tantalum tungsten boride (Ta2WB6) [R-3m, #166], uniaxially strained by +2% along [11-20] / LAK / D(E) averaged from about 0.2 eV below to about 0.2 eV above EF: 0.357 states/eV per atom